DFT results

[r²SCAN+U] KMn(CO3)2 (space group P-1, triclinic): E_f = -1.82 eV/atom